Simulation summary

* ordered Mg0.5Cd0.5Sn0.5Ge0.5O3 (space group R3, no. 146), +3% biaxial strain parallel to (0001): r2SCAN lattice constant a 5.405 Å, unit cell dimension c 13.47 Å, crystal density 6.199 g/cc, mean distance to the closest neighbouring atom 1.999 Å, shortest O–neighbor distance in the first coordination shell 1.918 Å, longest O–neighbour distance in the first coordination sphere 2.114 Å
* BiSbSeTe2 (space group Cm, no. 8), uniaxial strain ∥ [100]: -1.6%: r2SCAN+D3(BJ) lattice constant a 20.34 Å, b-axis lattice constant 4.266 Å, unit cell dimension c 7.394 Å, crystal density 6.945 g/cc, mean distance to the closest neighbouring atom 2.925 Å, shortest Se–neighbor distance in the first coordination shell 2.715 Å
* MgCdZnO3 (space group P2_1, no. 4), +3% biaxial strain parallel to (001): r2SCAN lattice constant a 3.465 Å, b-axis lattice constant 4.859 Å, unit cell dimension c 9.432 Å, crystal density 5.320 g/cc, mean distance to the closest neighbouring atom 2.024 Å, shortest Mg–neighbor distance in the first coordination shell 1.985 Å
* Cs2Zn3ZrF12 (space group R-3m, no. 166): r2SCAN lattice constant a 7.396 Å, crystal density 4.247 g/cc, mean distance to the closest neighbouring atom 2.112 Å, shortest Zn–neighbor distance in the first coordination shell 1.974 Å